Relaxed structures from a DFT study of the reaction Ga-O-H* + Zr(NMe2)4 → Ga-O-Zr(NMe2)3* + HNMe2 (next cycle's ligand exchange; following O-H* + GaMe3 → O-GaMe2* + CH4 and then O-GaMe2* + H2O → O-GaMe(OH)* + CH4 and then O-GaMe(OH)* + H2O → O-Ga(OH)2* + CH4; the grafted Ga is bonded to one O and one OH of the surface) on α-cristobalite SiO2(101) with 4.9 single silanols per nm²

They can include metastable forms, forms that only their symmetry keeps from distorting, and reference structures, such as a clean host or a free molecule. Many lattices were held, and may come from another functional. Learned potentials proposed many of the starting structures, and made any amorphous part.

A slab (1 Ga, 17 H, 66 O and 32 Si atoms), relaxed in r2SCAN+rVV10 with the first 40 atoms held:
116
Lattice="12.8567 0 0 -2.0524 12.6918 0 0 0 30" pbc="T T F"
H 7.08 2.814 6
H 3.353 5.987 6
H -0.375 9.16 6
H 8.755 12.333 6
H 1.73 0.184 6.474
H 10.859 3.357 6.474
H 7.132 6.53 6.474
H 3.405 9.703 6.474
O 5.86 1.102 7.332
O 2.133 4.275 7.332
O 11.262 7.448 7.332
O 7.535 10.621 7.332
Si 6.589 2.542 7.355
Si 2.862 5.715 7.355
Si -0.866 8.888 7.355
Si 8.264 12.061 7.355
Si 2.254 0.294 7.843
O 9.266 0.518 7.774
Si 11.383 3.467 7.843
O 5.539 3.691 7.774
Si 7.656 6.64 7.843
O 1.812 6.864 7.774
Si 3.929 9.813 7.843
O 10.942 10.037 7.774
O 0 2.816 7.898
O 9.129 5.989 7.898
O 5.402 9.162 7.898
O 1.675 12.335 7.898
Si 5.232 0.017 8.345
O 2.383 1.84 8.29
Si 1.505 3.19 8.345
O 11.512 5.013 8.29
Si 10.634 6.363 8.345
O 7.785 8.186 8.29
Si 6.907 9.536 8.345
O 4.058 11.358 8.29
O 7.806 2.577 8.414
O 4.078 5.75 8.414
O 0.351 8.923 8.414
O 9.48 12.096 8.414
Si 9.108 1.72 8.854
O 10.409 2.677 8.868
Si 5.379 4.894 8.855
O 6.681 5.849 8.866
Si 1.65 8.064 8.851
O 2.954 9.02 8.866
Si 10.78 11.237 8.855
O -0.775 12.195 8.866
O 5.22 0.663 9.826
O 1.523 3.839 9.818
O 10.657 7.009 9.821
O 6.937 10.18 9.824
O 1.449 7.47 10.339
O 10.58 10.656 10.348
O 8.934 1.149 10.361
O 5.194 4.331 10.359
O 0.082 2.166 11.24
O 9.199 5.341 11.227
O 5.46 8.516 11.222
Si 4.538 0.435 11.272
Si 0.852 3.594 11.259
Si 9.981 6.761 11.259
Si 6.265 9.919 11.26
O 1.718 11.705 11.264
O 3.554 1.654 11.645
O -0.181 4.796 11.581
O 8.955 7.965 11.59
O 5.244 11.134 11.593
Si 9.417 1.369 11.895
Si 5.66 4.546 11.898
Si 1.925 7.694 11.871
Si 11.07 10.857 11.882
O 3.399 7.079 12.114
O -0.322 10.227 12.11
O 10.882 0.768 12.175
O 7.133 3.936 12.151
O 2.058 9.26 12.224
O 9.503 2.931 12.281
O 5.786 6.114 12.279
O -1.666 12.423 12.252
O 5.742 0.451 12.369
Si 12.444 1.125 12.39
O 2.007 3.645 12.384
Si 8.679 4.317 12.379
O 11.136 6.784 12.392
Si 4.935 7.482 12.366
O 7.409 9.944 12.402
Si 1.219 10.638 12.399
Si -0.397 5.916 12.735
Si 8.739 9.081 12.748
Si 5.018 12.301 12.674
O 8.352 0.564 12.831
Si 3.321 2.787 12.797
O 4.609 3.771 12.846
O 0.876 6.911 12.827
O 10.006 10.081 12.829
O -0.147 1.803 13.846
O 8.921 5.017 13.833
O 5.134 8.207 13.817
O 1.464 11.258 13.846
O 4.63 11.561 14.125
H 0.773 1.777 14.161
O 2.941 2.149 14.223
H 9.833 4.975 14.16
O -0.749 5.192 14.152
H 6.013 8.117 14.212
O 8.401 8.353 14.164
H -0.345 4.333 14.325
H 8.751 7.464 14.3
H 5.029 10.701 14.339
H 3.599 1.603 14.732
Ga 2.772 11.582 15.038
O 4.688 0.636 15.481
H 2.798 9.517 16.124
O 3.262 10.352 16.236
H 5.109 0.887 16.307

A slab (6 C, 1 Ga, 34 H, 3 N, 66 O, 32 Si and 1 Zr atoms), relaxed in r2SCAN+rVV10 with the first 40 atoms held:
143
Lattice="12.8567 0 0 -2.0524 12.6918 0 0 0 30" pbc="T T F"
H 7.08 2.814 6
H 3.353 5.987 6
H -0.375 9.16 6
H 8.755 12.333 6
H 1.73 0.184 6.474
H 10.859 3.357 6.474
H 7.132 6.53 6.474
H 3.405 9.703 6.474
O 5.86 1.102 7.332
O 2.133 4.275 7.332
O 11.262 7.448 7.332
O 7.535 10.621 7.332
Si 6.589 2.542 7.355
Si 2.862 5.715 7.355
Si -0.866 8.888 7.355
Si 8.264 12.061 7.355
Si 2.254 0.294 7.843
O 9.266 0.518 7.774
Si 11.383 3.467 7.843
O 5.539 3.691 7.774
Si 7.656 6.64 7.843
O 1.812 6.864 7.774
Si 3.929 9.813 7.843
O 10.942 10.037 7.774
O 0 2.816 7.898
O 9.129 5.989 7.898
O 5.402 9.162 7.898
O 1.675 12.335 7.898
Si 5.232 0.017 8.345
O 2.383 1.84 8.29
Si 1.505 3.19 8.345
O 11.512 5.013 8.29
Si 10.634 6.363 8.345
O 7.785 8.186 8.29
Si 6.907 9.536 8.345
O 4.058 11.358 8.29
O 7.806 2.577 8.414
O 4.078 5.75 8.414
O 0.351 8.923 8.414
O 9.48 12.096 8.414
Si 1.645 8.065 8.844
Si 9.105 1.717 8.863
O 10.408 2.674 8.866
Si 5.377 4.895 8.856
O 6.683 5.847 8.867
O 2.956 9.01 8.87
Si 10.782 11.24 8.853
O -0.774 12.196 8.865
O 5.224 0.673 9.817
O 1.562 3.831 9.82
O 10.662 6.99 9.833
O 6.968 10.155 9.832
O 1.379 7.471 10.323
O 8.921 1.156 10.371
O 5.173 4.373 10.375
O 10.594 10.671 10.352
O 0.099 2.131 11.194
Si 0.881 3.549 11.245
O 9.22 5.304 11.244
O 5.474 8.52 11.242
Si 4.599 0.407 11.282
Si 10.001 6.725 11.275
Si 6.306 9.92 11.279
O 1.795 11.663 11.257
O -0.164 4.747 11.552
O 8.988 7.927 11.631
O 5.302 11.136 11.591
O 3.581 1.604 11.67
Si 1.903 7.66 11.835
Si 9.385 1.335 11.918
Si 5.632 4.564 11.916
Si -1.755 10.868 11.88
O 3.374 7.002 11.977
O 10.88 0.768 12.148
O 7.106 3.953 12.141
O -0.286 10.245 12.094
O 2.062 9.206 12.247
O 9.463 2.902 12.325
Si 4.875 7.488 12.328
O -1.653 12.431 12.283
O 5.807 0.448 12.352
Si 12.435 1.123 12.362
O 2.009 3.58 12.399
Si 8.656 4.295 12.387
O 5.736 6.122 12.371
O 11.164 6.714 12.407
O 7.446 9.872 12.424
Si 1.265 10.623 12.4
Si -0.367 5.844 12.719
Si 3.336 2.735 12.811
O 0.895 6.857 12.83
Si 8.804 9.059 12.784
O 10.047 10.091 12.829
Si 5.026 12.218 12.776
O 8.371 0.514 12.874
O 4.593 3.767 12.862
O -0.17 1.863 13.802
O 8.839 5.012 13.847
O 4.911 8.178 13.813
O 1.512 11.227 13.849
H 4.923 9.147 13.895
H 0.741 1.804 14.137
H -0.444 4.119 14.138
O -0.626 5.072 14.137
O 4.647 11.434 14.125
H 9.748 5.058 14.171
H 8.432 7.434 14.25
O 8.7 8.36 14.244
O 2.989 2.125 14.259
H -1.07 8.415 14.524
H 3.638 1.525 14.735
Ga 2.969 11.57 14.912
H 3.629 7.371 14.986
H -0.334 9.969 14.965
H 1.769 5.847 15.051
H 3.33 4.992 15.152
C -0.779 9.056 15.367
O 4.694 0.573 15.535
C 2.659 5.694 15.661
H 5.501 1.04 15.772
N 3.333 6.99 15.895
H 11.156 9.318 15.905
H 5.255 6.11 16.132
H -0.724 6.465 16.092
N 0.165 8.382 16.24
O 2.946 10.246 16.182
H 2.369 5.258 16.62
C 4.593 6.812 16.65
H 5.107 7.772 16.735
Zr 2.074 8.696 16.815
C -0.387 7.183 16.85
H 0.373 6.664 17.458
H 11.625 7.413 17.517
H 4.366 6.432 17.648
H 4.18 9.584 18.55
N 2.402 8.478 18.827
C 3.613 9.095 19.349
H 0.668 7.496 19.503
H 4.269 8.351 19.827
C 1.603 7.907 19.89
H 3.38 9.862 20.103
H 2.14 7.1 20.413
H 1.346 8.666 20.644

A slab (6 C, 1 Ga, 34 H, 3 N, 66 O, 32 Si and 1 Zr atoms), relaxed in r2SCAN+rVV10 with the first 40 atoms held:
143
Lattice="12.8567 0 0 -2.0524 12.6918 0 0 0 30" pbc="T T F"
H 7.08 2.814 6
H 3.353 5.987 6
H -0.375 9.16 6
H 8.755 12.333 6
H 1.73 0.184 6.474
H 10.859 3.357 6.474
H 7.132 6.53 6.474
H 3.405 9.703 6.474
O 5.86 1.102 7.332
O 2.133 4.275 7.332
O 11.262 7.448 7.332
O 7.535 10.621 7.332
Si 6.589 2.542 7.355
Si 2.862 5.715 7.355
Si -0.866 8.888 7.355
Si 8.264 12.061 7.355
Si 2.254 0.294 7.843
O 9.266 0.518 7.774
Si 11.383 3.467 7.843
O 5.539 3.691 7.774
Si 7.656 6.64 7.843
O 1.812 6.864 7.774
Si 3.929 9.813 7.843
O 10.942 10.037 7.774
O 0 2.816 7.898
O 9.129 5.989 7.898
O 5.402 9.162 7.898
O 1.675 12.335 7.898
Si 5.232 0.017 8.345
O 2.383 1.84 8.29
Si 1.505 3.19 8.345
O 11.512 5.013 8.29
Si 10.634 6.363 8.345
O 7.785 8.186 8.29
Si 6.907 9.536 8.345
O 4.058 11.358 8.29
O 7.806 2.577 8.414
O 4.078 5.75 8.414
O 0.351 8.923 8.414
O 9.48 12.096 8.414
Si 1.645 8.065 8.844
Si 9.105 1.716 8.863
O 10.408 2.674 8.865
Si 5.377 4.895 8.856
O 6.682 5.847 8.866
O 2.956 9.01 8.869
Si 10.781 11.24 8.853
O -0.774 12.195 8.864
O 5.225 0.676 9.816
O 1.561 3.832 9.819
O 10.665 6.992 9.831
O 6.967 10.155 9.831
O 1.381 7.47 10.323
O 8.922 1.154 10.371
O 5.174 4.375 10.375
O 10.593 10.671 10.352
O 0.097 2.136 11.196
Si 0.881 3.552 11.246
O 9.223 5.308 11.24
O 5.475 8.524 11.246
O 1.792 11.665 11.248
Si 4.598 0.409 11.28
Si 10.004 6.729 11.274
Si 6.307 9.924 11.279
O -0.16 4.752 11.554
O 8.991 7.932 11.628
O 5.306 11.142 11.589
O 3.581 1.605 11.671
Si 1.905 7.663 11.835
Si 9.387 1.337 11.918
Si 5.635 4.565 11.915
Si -1.755 10.87 11.878
O 3.375 7.005 11.978
O 7.11 3.957 12.134
O -0.286 10.245 12.089
O 10.881 0.77 12.151
O 2.064 9.21 12.242
O 9.467 2.905 12.319
Si 4.877 7.489 12.329
O -1.651 12.434 12.277
O 5.805 0.448 12.351
Si 12.436 1.125 12.363
O 2.012 3.584 12.398
Si 8.66 4.298 12.383
O 5.738 6.123 12.371
O 11.166 6.718 12.406
O 7.449 9.877 12.423
Si 1.263 10.626 12.393
Si -0.365 5.849 12.721
Si 3.338 2.737 12.811
O 0.898 6.862 12.832
Si 8.806 9.062 12.783
O 10.048 10.095 12.83
Si 5.026 12.222 12.776
O 8.37 0.52 12.875
O 4.598 3.766 12.862
O -0.166 1.863 13.803
O 8.844 5.014 13.843
O 4.914 8.176 13.816
O 1.508 11.235 13.839
H 4.922 9.145 13.899
H 0.745 1.804 14.137
H -0.438 4.126 14.142
O -0.626 5.078 14.138
O 4.646 11.435 14.123
H 9.754 5.055 14.168
H 8.45 7.427 14.243
O 8.699 8.359 14.241
O 2.989 2.13 14.261
H -1.076 8.347 14.556
H 3.637 1.531 14.737
Ga 2.965 11.568 14.904
H 1.794 5.825 15.032
H 3.654 7.351 14.983
H -0.337 9.91 14.957
H 3.357 4.972 15.125
C -0.772 9.004 15.383
O 4.691 0.569 15.536
C 2.685 5.667 15.64
H 5.497 1.022 15.799
N 3.357 6.962 15.888
H 11.171 9.274 15.93
H 5.285 6.092 16.11
H -0.679 6.419 16.152
O 2.944 10.23 16.156
N 0.187 8.349 16.254
H 2.394 5.221 16.594
C 4.617 6.778 16.642
H 5.124 7.74 16.747
Zr 2.1 8.674 16.807
C -0.347 7.158 16.892
H 0.426 6.662 17.505
H 4.392 6.376 17.631
H -1.188 7.391 17.561
H 4.156 9.703 18.461
N 2.461 8.492 18.814
C 3.638 9.208 19.29
H 0.832 7.388 19.557
H 4.352 8.528 19.781
C 1.733 7.892 19.912
H 3.367 9.987 20.017
H 2.349 7.153 20.447
H 1.424 8.651 20.647

A slab (6 C, 1 Ga, 34 H, 3 N, 66 O, 32 Si and 1 Zr atoms), relaxed in r2SCAN+rVV10 with the first 40 atoms held:
143
Lattice="12.8567 0 0 -2.0524 12.6918 0 0 0 30" pbc="T T F"
H 7.08 2.814 6
H 3.353 5.987 6
H -0.375 9.16 6
H 8.755 12.333 6
H 1.73 0.184 6.474
H 10.859 3.357 6.474
H 7.132 6.53 6.474
H 3.405 9.703 6.474
O 5.86 1.102 7.332
O 2.133 4.275 7.332
O 11.262 7.448 7.332
O 7.535 10.621 7.332
Si 6.589 2.542 7.355
Si 2.862 5.715 7.355
Si -0.866 8.888 7.355
Si 8.264 12.061 7.355
Si 2.254 0.294 7.843
O 9.266 0.518 7.774
Si 11.383 3.467 7.843
O 5.539 3.691 7.774
Si 7.656 6.64 7.843
O 1.812 6.864 7.774
Si 3.929 9.813 7.843
O 10.942 10.037 7.774
O 0 2.816 7.898
O 9.129 5.989 7.898
O 5.402 9.162 7.898
O 1.675 12.335 7.898
Si 5.232 0.017 8.345
O 2.383 1.84 8.29
Si 1.505 3.19 8.345
O 11.512 5.013 8.29
Si 10.634 6.363 8.345
O 7.785 8.186 8.29
Si 6.907 9.536 8.345
O 4.058 11.358 8.29
O 7.806 2.577 8.414
O 4.078 5.75 8.414
O 0.351 8.923 8.414
O 9.48 12.096 8.414
Si 1.645 8.065 8.844
Si 9.105 1.716 8.863
O 10.408 2.674 8.866
Si 5.377 4.895 8.856
O 6.683 5.847 8.866
O 2.956 9.01 8.869
Si 10.781 11.24 8.853
O -0.774 12.195 8.865
O 5.226 0.676 9.816
O 1.56 3.831 9.82
O 10.665 6.991 9.832
O 6.966 10.154 9.832
O 1.381 7.47 10.323
O 8.922 1.155 10.371
O 5.173 4.373 10.374
O 10.592 10.671 10.352
O 0.097 2.135 11.197
Si 0.881 3.551 11.247
O 9.224 5.306 11.241
O 5.475 8.522 11.249
O 1.792 11.663 11.243
Si 4.597 0.407 11.279
Si 10.004 6.728 11.274
Si 6.307 9.922 11.281
O -0.16 4.751 11.555
O 8.991 7.93 11.628
O 5.305 11.14 11.592
O 3.579 1.602 11.671
Si 1.905 7.662 11.835
Si 9.386 1.336 11.918
Si 5.634 4.562 11.914
Si -1.755 10.869 11.878
O 3.375 7.003 11.978
O 7.11 3.954 12.133
O -0.287 10.243 12.088
O 10.88 0.768 12.15
O 2.064 9.21 12.242
O 9.468 2.904 12.322
Si 4.876 7.486 12.332
O -1.652 12.432 12.278
O 5.803 0.445 12.351
Si 12.435 1.123 12.364
O 2.012 3.582 12.398
Si 8.659 4.296 12.383
O 5.737 6.119 12.37
O 11.166 6.718 12.407
O 7.45 9.876 12.423
Si 1.263 10.626 12.39
Si -0.365 5.849 12.721
Si 3.338 2.734 12.811
O 0.898 6.862 12.832
Si 8.806 9.06 12.783
O 10.048 10.093 12.83
Si 5.026 12.221 12.777
O 8.369 0.52 12.874
O 4.598 3.762 12.861
O -0.168 1.861 13.805
O 8.842 5.014 13.843
O 4.913 8.168 13.821
O 1.508 11.239 13.835
H 4.92 9.136 13.908
H 0.742 1.801 14.139
H -0.439 4.126 14.142
O -0.626 5.078 14.14
O 4.647 11.439 14.126
H 9.751 5.051 14.17
H 8.459 7.421 14.239
O 8.696 8.356 14.24
O 2.989 2.128 14.262
H -1.089 8.345 14.547
H 3.633 1.526 14.738
H -0.347 9.908 14.945
Ga 2.963 11.564 14.902
H 1.791 5.805 15.037
H 3.65 7.335 14.988
H 3.355 4.956 15.142
C -0.785 9.003 15.372
O 4.681 0.558 15.545
C 2.68 5.653 15.651
H 5.479 1.01 15.833
N 3.348 6.951 15.894
H 11.159 9.277 15.918
H 5.274 6.08 16.142
O 2.941 10.215 16.144
H -0.703 6.422 16.153
N 0.173 8.349 16.245
H 2.386 5.211 16.606
C 4.602 6.774 16.659
H 5.109 7.736 16.756
Zr 2.087 8.668 16.8
C -0.364 7.162 16.889
H 0.408 6.665 17.501
H 11.655 7.402 17.561
H 4.369 6.386 17.652
H 4.151 9.681 18.456
N 2.437 8.499 18.811
C 3.624 9.198 19.286
H 0.778 7.44 19.557
H 4.326 8.509 19.782
C 1.691 7.925 19.91
H 3.364 9.985 20.009
H 2.287 7.175 20.454
H 1.399 8.697 20.639

A slab (6 C, 1 Ga, 34 H, 3 N, 66 O, 32 Si and 1 Zr atoms), relaxed in r2SCAN+rVV10 with the first 40 atoms held:
143
Lattice="12.8567 0 0 -2.0524 12.6918 0 0 0 30" pbc="T T F"
H 7.08 2.814 6
H 3.353 5.987 6
H -0.375 9.16 6
H 8.755 12.333 6
H 1.73 0.184 6.474
H 10.859 3.357 6.474
H 7.132 6.53 6.474
H 3.405 9.703 6.474
O 5.86 1.102 7.332
O 2.133 4.275 7.332
O 11.262 7.448 7.332
O 7.535 10.621 7.332
Si 6.589 2.542 7.355
Si 2.862 5.715 7.355
Si -0.866 8.888 7.355
Si 8.264 12.061 7.355
Si 2.254 0.294 7.843
O 9.266 0.518 7.774
Si 11.383 3.467 7.843
O 5.539 3.691 7.774
Si 7.656 6.64 7.843
O 1.812 6.864 7.774
Si 3.929 9.813 7.843
O 10.942 10.037 7.774
O 0 2.816 7.898
O 9.129 5.989 7.898
O 5.402 9.162 7.898
O 1.675 12.335 7.898
Si 5.232 0.017 8.345
O 2.383 1.84 8.29
Si 1.505 3.19 8.345
O 11.512 5.013 8.29
Si 10.634 6.363 8.345
O 7.785 8.186 8.29
Si 6.907 9.536 8.345
O 4.058 11.358 8.29
O 7.806 2.577 8.414
O 4.078 5.75 8.414
O 0.351 8.923 8.414
O 9.48 12.096 8.414
Si 1.645 8.065 8.844
Si 9.105 1.716 8.863
O 10.408 2.674 8.866
Si 5.377 4.895 8.856
O 6.683 5.847 8.866
O 2.956 9.01 8.87
Si 10.782 11.24 8.853
O -0.774 12.196 8.865
O 5.225 0.675 9.817
O 1.559 3.832 9.82
O 10.663 6.99 9.832
O 6.969 10.156 9.831
O 1.382 7.47 10.323
O 8.921 1.154 10.371
O 5.173 4.375 10.375
O 10.593 10.671 10.352
O 0.098 2.134 11.197
Si 0.881 3.552 11.248
O 9.225 5.305 11.244
O 5.476 8.521 11.242
Si 4.598 0.409 11.28
Si 10.004 6.727 11.275
Si 6.307 9.921 11.278
O 1.792 11.666 11.25
O -0.161 4.751 11.558
O 8.989 7.929 11.629
O 5.304 11.138 11.588
O 3.582 1.606 11.671
Si 1.906 7.663 11.835
Si 9.386 1.335 11.918
Si 5.634 4.565 11.915
Si -1.755 10.868 11.879
O 3.376 7.005 11.978
O 10.881 0.767 12.149
O 7.109 3.955 12.135
O -0.286 10.243 12.091
O 2.066 9.211 12.241
O 9.466 2.902 12.323
Si 4.878 7.489 12.329
O -1.652 12.432 12.28
O 5.806 0.447 12.351
Si 12.435 1.123 12.364
O 2.012 3.583 12.399
Si 8.659 4.295 12.386
O 5.738 6.122 12.372
O 11.166 6.719 12.407
O 7.448 9.875 12.423
Si 1.264 10.626 12.394
Si -0.365 5.851 12.723
Si 3.338 2.737 12.811
O 0.898 6.863 12.832
Si 8.806 9.06 12.783
O 10.048 10.092 12.83
Si 5.026 12.218 12.774
O 8.37 0.515 12.874
O 4.597 3.767 12.863
O -0.17 1.86 13.805
O 8.84 5.01 13.847
O 4.917 8.178 13.814
O 1.508 11.233 13.842
H 4.923 9.147 13.897
H 0.74 1.802 14.139
H -0.441 4.131 14.146
O -0.624 5.083 14.143
O 4.646 11.432 14.121
H 9.75 5.056 14.171
H 8.438 7.43 14.244
O 8.698 8.359 14.241
O 2.991 2.129 14.261
H -1.084 8.327 14.579
H 3.638 1.528 14.735
Ga 2.966 11.567 14.904
H 1.805 5.828 15.04
H 3.659 7.359 14.99
H -0.333 9.89 14.958
H 3.37 4.979 15.133
C -0.771 8.991 15.396
O 4.697 0.57 15.532
C 2.696 5.672 15.648
H 5.508 1.033 15.762
N 3.363 6.97 15.896
H 11.177 9.273 15.946
H 5.294 6.104 16.123
H -0.687 6.413 16.18
O 2.942 10.23 16.158
N 0.189 8.339 16.269
H 2.406 5.225 16.602
C 4.624 6.791 16.651
H 5.128 7.754 16.753
Zr 2.103 8.675 16.817
C -0.347 7.153 16.915
H 0.428 6.657 17.525
H 4.398 6.393 17.642
H -1.183 7.393 17.589
H 4.163 9.715 18.472
N 2.473 8.495 18.823
C 3.651 9.211 19.298
H 0.852 7.38 19.57
H 4.369 8.529 19.78
C 1.755 7.884 19.921
H 3.381 9.983 20.034
H 2.377 7.142 20.445
H 1.45 8.635 20.665

A slab (6 C, 1 Ga, 34 H, 3 N, 66 O, 32 Si and 1 Zr atoms), relaxed in r2SCAN+rVV10 with the first 40 atoms held:
143
Lattice="12.8567 0 0 -2.0524 12.6918 0 0 0 30" pbc="T T F"
H 7.08 2.814 6
H 3.353 5.987 6
H -0.375 9.16 6
H 8.755 12.333 6
H 1.73 0.184 6.474
H 10.859 3.357 6.474
H 7.132 6.53 6.474
H 3.405 9.703 6.474
O 5.86 1.102 7.332
O 2.133 4.275 7.332
O 11.262 7.448 7.332
O 7.535 10.621 7.332
Si 6.589 2.542 7.355
Si 2.862 5.715 7.355
Si -0.866 8.888 7.355
Si 8.264 12.061 7.355
Si 2.254 0.294 7.843
O 9.266 0.518 7.774
Si 11.383 3.467 7.843
O 5.539 3.691 7.774
Si 7.656 6.64 7.843
O 1.812 6.864 7.774
Si 3.929 9.813 7.843
O 10.942 10.037 7.774
O 0 2.816 7.898
O 9.129 5.989 7.898
O 5.402 9.162 7.898
O 1.675 12.335 7.898
Si 5.232 0.017 8.345
O 2.383 1.84 8.29
Si 1.505 3.19 8.345
O 11.512 5.013 8.29
Si 10.634 6.363 8.345
O 7.785 8.186 8.29
Si 6.907 9.536 8.345
O 4.058 11.358 8.29
O 7.806 2.577 8.414
O 4.078 5.75 8.414
O 0.351 8.923 8.414
O 9.48 12.096 8.414
Si 1.646 8.063 8.847
Si 10.78 11.238 8.848
Si 9.109 1.721 8.851
O 10.409 2.677 8.867
Si 5.378 4.895 8.858
O 6.683 5.848 8.865
O 2.954 9.015 8.868
O -0.774 12.194 8.866
O 5.258 0.681 9.817
O 1.548 3.825 9.828
O 10.647 7.007 9.826
O 6.932 10.139 9.845
O 1.405 7.456 10.322
O 10.568 10.656 10.337
O 8.943 1.143 10.356
O 5.19 4.356 10.37
Si 4.574 0.39 11.247
O 0.098 2.148 11.226
O 1.791 11.643 11.154
Si 0.89 3.562 11.273
O 9.219 5.341 11.256
Si 10.002 6.759 11.281
O 5.505 8.478 11.321
Si 6.312 9.877 11.308
O 3.562 1.576 11.643
O -0.133 4.763 11.616
O 8.988 7.961 11.648
O 5.294 11.099 11.644
Si 1.93 7.652 11.838
Si -1.742 10.854 11.849
Si 9.447 1.369 11.88
Si 5.669 4.535 11.91
O 3.392 6.996 12.007
O -0.277 10.205 12.01
O 7.146 3.916 12.117
O 10.907 0.744 12.15
O 2.101 9.215 12.197
O -1.607 12.419 12.227
O 9.536 2.928 12.266
Si 1.266 10.602 12.302
O 5.762 0.407 12.364
Si 12.468 1.099 12.367
O 2.033 3.554 12.417
Si 8.686 4.301 12.385
O 5.768 6.084 12.37
O 11.178 6.761 12.389
Si 4.889 7.442 12.42
O 7.472 9.923 12.433
Si 5.062 12.301 12.681
O 8.385 0.576 12.828
Si 3.364 2.708 12.797
O 4.638 3.703 12.836
Si -0.367 5.894 12.754
O 0.903 6.896 12.836
Si 8.823 9.094 12.803
O 10.078 10.11 12.836
O 1.494 11.288 13.719
O -0.141 1.762 13.838
O 8.857 4.96 13.861
O 5.011 8.113 13.886
H 0.779 1.748 14.148
O 3.043 2.048 14.237
H 9.763 5.078 14.178
O -0.7 5.182 14.181
O 4.695 11.627 14.168
H -0.374 4.282 14.305
O 8.724 8.45 14.281
H 8.185 7.66 14.389
H 4.295 8.569 14.368
H 5.224 10.875 14.475
H 3.683 1.453 14.694
Ga 2.802 11.425 14.956
H -0.576 10.573 15.215
O 3.406 9.807 15.557
H -0.655 12.28 15.634
O 4.619 0.302 15.789
H 2.749 9.341 16.085
C -0.673 11.266 16.062
H 0.837 2.853 16.281
H -1.663 11.116 16.519
H 3.125 3.615 16.683
H 0.586 9.007 16.75
H 0.268 1.346 17.032
N 0.403 11.097 17.032
C 0.895 2.228 17.188
Zr 3.425 0.179 17.403
N 2.255 1.848 17.476
C 3.14 2.994 17.591
C 0.466 9.753 17.556
H 4.184 2.672 17.743
H 0.454 2.813 18.01
H -0.454 9.479 18.094
H 3.5 11.119 18.059
H 1.301 9.652 18.255
H 2.883 3.63 18.453
C 3.591 11.707 18.984
H 4.597 12.155 18.983
N 4.602 0.021 19.067
H 3.542 10.996 19.823
C 4.722 0.849 20.245
H 5.69 1.376 20.278
H 3.926 1.598 20.268
H 4.646 0.252 21.167
